DFT results

Task: estimate the r2SCAN result for CaTb2S4 (calcium terbium sulfide) [Fd-3m].
Answer: bulk modulus 61 GPa

Task: estimate the r2SCAN result for Rh4GaGe3 (rhodium gallium germanide) [R3].
Answer: charge-current spin polarization Pj (majority spin positive) 0.00 %, minimum directional plasma frequency 2.92 eV, ħω_p (largest principal component) 2.96 eV, ρ × λ 16.6 10⁻¹⁶ Ω m², ρ × λ (best axis) 16.2 10⁻¹⁶ Ω m² and (ρλ)_max (worst axis) 16.8 10⁻¹⁶ Ω m²

Q: What does r2SCAN give for intermetallic TiNbGa [P63/mmc]?
A: The smallest principal value of the phonon-limited resistivity tensor at 300 K is 18.00 μΩ-cm.

Q: What does r2SCAN+rVV10, at 300 K with vibrations give for stannite-type Cu2ZnSiTe4?
A: The r2SCAN volume at 300 K including vibrational effects is 26.43 Å³ per atom.

Task: estimate the HSE06 result for SrLaAlO4 (strontium lanthanum aluminum oxide) [Cmcm].
Answer: volume per atom 12.6 Å³ per atom

Task: estimate the Boltzmann equation in r2SCAN+U, with Ga's mass set to 180.9 result for MnFeGaO4 (manganese iron gallium oxide) [Imma] (temperature: 300, mass of: Ga, mass: 180.9) (remark: without scattering by spins).
Answer: r2SCAN+U Boltzmann-transport lattice thermal conductivity κ_lat at 300 K, averaged over x, y and z, with the mass of one element artificially changed 11.90 W/(m K), largest eigenvalue of the κl tensor at 300 K (Peierls–Boltzmann equation, r2SCAN+U, mass of one species rescaled) 12.17 W/(m K), lowest directional κL at 300 K (r2SCAN+U, phonon BTE, one element's mass altered) 11.40 W/(m K), max/min anisotropy of κ_lat at 300 K from the r2SCAN+U phonon BTE with mass substitution on one element 1.07, directionally averaged lattice thermal conductivity of the isotopically pure crystal at 300 K from the Boltzmann transport equation using r²SCAN+U, with an altered atomic mass for one element 12.01 W/(m K) and κL along a at 300 K (r2SCAN+U BTE, one element's mass changed) 12.14 W/(m K)

Q: What does r2SCAN+rVV10 give for intermetallic Sc3Pt2 [I4/mmm]?
A: The calculated bandgap is 0.00 eV.

Task: estimate the strained cells' stresses (r2SCAN) result for kesterite Cu2BeSnS4 (temperature: 600, bands: hse06, carriers: holes, doping: 19).
Answer: longitudinal elastic modulus (AMSET input) 133 GPa

Q: What does r2SCAN give for Li3BiO4 (lithium bismuth oxide) [P2/c]?
A: The ρ is 5.97 g/cc, the energy relative to the most stable decomposition products is -34 meV atom⁻¹ and the crystal binding energy relative to isolated atoms is 3.97 eV per atom.

Q: What does r2SCAN+U give for MgVO3 (magnesium vanadium oxide) [Cmcm]?
A: The frequency of the lowest-lying optic mode at the zone centre is 93 cm^-1.

Q: What does r2SCAN give for Sr10MnRu4O20 (strontium manganese ruthenium oxide) [I4/mmm]?
A: The ΔHf is -2.44 eV per atom.

Task: estimate the r2SCAN result for La2Sn2O7 (lanthanum tin oxide) [P-1].
Answer: volume per atom 14.8 Å³ per atom

Q: What does r2SCAN+U give for LaCrSbO6 [Cc]?
A: The ρ is 5.65 g/cc and the energy relative to the most stable decomposition products is 22 meV atom⁻¹.

Q: What does HSE06, on the structure from r2SCANh give for ordered Mg0.25Hg0.25Zn0.5S [I-4]?
A: The ε∞ (HSE06) is 5.23.

Task: estimate the r2SCAN result for ZnMnSi2O6 [C2/c].
Answer: ΔHf -2.53 eV per atom

Q: What does Boltzmann transport at a constant relaxation time (r2SCAN's bands fitted to HSE06's, with spin-orbit coupling) give for Tl3AgTe2 (thallium silver telluride) [P21/c] (temperature: 300, bands: hse06, doping: 19)?
A: The CRTA Seebeck coefficient α at 300 K for 10¹⁹ cm⁻³ electron doping is -149 uV/K, the conductivity effective mass m*c for 10¹⁹ cm⁻³ n-type doping at 300 K is 0.19 m₀, the n-type complexity factor Nv*K* at 300 K and n = 10¹⁹ cm⁻³ is 1.8, the peak thermoelectric power factor (PF) for electrons at 300 K with a constant relaxation time of 10 fs is 10.7 μW/(cm K²), the peak thermoelectric power factor (PF) for electrons along the most favorable axis at 300 K with a constant relaxation time of 10 fs is 14.2 μW/(cm K²) and the peak σS² along the most favorable axis relative to σS² along the least favorable axis at equal n-type doping (300 K) is 1.7.

Task: estimate the AMSET without the carriers' screening of phonons (r2SCAN's bands fitted to HSE06's, with spin-orbit coupling) result for PbLa2S4 (lead lanthanum sulfide) [I-42d].
Answer: POP share of the total hole scattering rate at 900 K (pure crystal) 97 %, p-type power factor anisotropy at 900 K (AMSET, best-axis peak over worst-axis value at the same doping) 13.5, maximum p-type power factor along the best axis at 900 K from AMSET 10.8 μW/(cm K²), electrical conductivity σ computed with AMSET for 10¹⁹ cm⁻³ hole doping at 900 K 3 S/cm and μp from AMSET at 900 K and 10¹⁹ holes/cm³ 2 cm² V⁻¹ s⁻¹

Task: estimate the r2SCAN, from the optical spectrum result for Lu3Cu4Si4 (lutetium copper silicide) [Immm].
Answer: free-carrier plasma frequency ωp 3.31 eV

Task: estimate the r2SCAN result for the (10-11) face of LaAl2Si2 (lanthanum aluminum silicide) [P-3m1].
Answer: E_vac − EF 3.37 eV

Q: What does r2SCAN with spin-orbit coupling give for Sr3Ga2As4 [C2/c]?
A: The signed inversion gap at the r2SCAN level (positive if normal, negative if inverted) is 1.25 eV.

Q: What does r2SCAN+U with independent particles and r2SCAN+U's gap, at 589 nm give for ZrV2O7 (zirconium vanadium oxide) [Pa-3]?
A: The Δn at 589 nm (for hν < direct Eg) is 0.000 and the refractive index n at 589 nm (below the direct band gap) is 2.20.

Task: estimate the r2SCAN result for YAlC [Cmcm].
Answer: ΔHf -0.51 eV per atom

Q: What does HSE06 give for Sc3AgO [Imma]?
A: The calculated bandgap is 0.00 eV.

Q: What does r2SCAN, with independent particles give for Hf2NiAl3 [R-3m]?
A: The k_film(365 nm) is 2.46 and the n_film(365 nm) is 2.55.